First-principles data

crystal	case	functional	remark	work function [eV]
Ag₆Au₅Ga	slab model of the (001) surface, t_film ≈ 12 Å, surface ∥ parent {110}_tet, In replacing the outermost Ag	PBEsol	doubtful	4.3